Calculated properties

Q: What does PBEsol ΔSCF on r2SCAN+rVV10 geometries give for a surface W atom (bonded to H and 10 W; level with the adsorbate-free surface's top heavy atom; one of 3 alike) beside reacted Ta(NMe2)5 (split into C8H24N4Ta (on W) and C2H6N (on W)) on clean W(110) (coverage = 0.88/nm2) (remark: its lab check passed, but had no case like this; other products may be lower)?
A: The core-level W 4f7/2 binding energy (from the Fermi level, calibrated to one measured line) is 31.11 eV and the core-level W 4f7/2 binding-energy shift (relative to the substrate's own line) is -0.28 eV.